Si(100)-2×1 saturated with one OH and one H per dimer (OH groups aligned on one side of the row), band of the bend of SiH bonded to three Si (2 modes per cell) at the reacting site before the step O-H* + O-HfCl3* → (O)2HfCl2* + HCl (earlier: HfCl4 binds at O-H and loses Cl as HCl), cell area 1.2 nm² by DFT-PBEsol (remark: not checked against measurements; rough, from few k-points) => infrared intensity per cell, sum of the two in-plane polarizations 540 km/mol
α-cristobalite SiO2(101) with 4.9 single silanols per nm², band of the bend of OH bonded to Si (mixed with the Si-O stretch of OH bonded to Si; motion of the slab's own bonds; one mode per cell) at the reacting site before the step O-H* + Si(nPr)Cl3 → O-SiCl3* + C3H8, 1.6 nm² cell by DFT-PBEsol (remark: not checked against measurements) => infrared intensity I⊥ (per cell, field perpendicular to the surface plane) 11 km/mol